Simulation summary

cesium tetrafluoroaluminate [No. 123] by HSE06 hybrid DFT -> calculated band gap 9.47 eV